compound & space group & system & theory & nearest S–Ni separation [Å] & off-centre distance of sulfur from the closest ideal nickel site (vacated) [Å] \\
\hline
Ni & Fm-3m & S trapped at a vacancy, ferromagnetic, S next to 12 Ni & RPBE & 2.33 & 0.32 \\